{"compound": "2H-WS2", "space_group": "No. 194", "system": "Y replacing W", "method": "r2SCAN+rVV10", "remark": "this charge state isn't settled", "shortest Y–S separation, defect charge 0 [angstrom]": 2.56, "Y dopant offset from the lattice site at q = 0 [angstrom]": 0.02}
{"compound": "3R-MoS2", "system": "Y replacing Mo", "method": "DD-RSH-CAM", "shortest Y–S separation, defect charge -1 [angstrom]": 2.59, "Y dopant offset from the lattice site at q = -1 [angstrom]": 0.01}